Calculated properties

With PBE+D3, we obtain for NH4PCl4 (space group P21) a calculated least direct gap of 3.58 eV.